crystal	symmetry	functional	formation energy [eV/atom]
F3NaO8Pr2S2	C2/c	r²SCAN	-2.8